Within GAM, BeHg$_3$Se$_2$Te$_2$ (Cmm2) is found to have a V/N of 31.8 Å3/atom.
Rb$_2$PbBrI$_3$ (Immm) was studied in r2SCAN+SOC, where its V/N equals 49.2 Å3/atom.
Within CHGNet 0.3.0 (machine-learned potential), Ni$_4$Au (R$\bar{3}$m) (pressure: 6 GPa) is found to have a V/N of 12.2 Å3/atom.
Within MACE-MPA-0 (machine-learned potential), MgYNiCu (F$\bar{4}$3m) is found to have a V/N of 18.0 Å3/atom.
Within SevenNet-0 (machine-learned potential), Y$_2$CN$_2$O$_2$ (P$\bar{3}$m1) is found to have a V/N of 14.3 Å3/atom.
Within DFT-HSE06, Al5P2AsSb2 (R3m) is found to have a V/N of 24.3 Å3/atom.
Sc$_3$AlO (Pm$\bar{3}$m) was studied in DFT-r2SCAN, where its V/N equals 16.7 Å3/atom.
NaLi$_2$O$_3$ (R32) was studied in DFT-PBEsol, where its V/N equals 10.1 Å3/atom.